Calculated properties

SrZn2Sn2 (P21/m) was studied in PET-OMAD-S (machine-learned potential), where its volume equals 23.6 Å³/atom. Within LDA, half-Heusler TiIrAs (F-43m) is found to have a volume of 16.5 Å³/atom.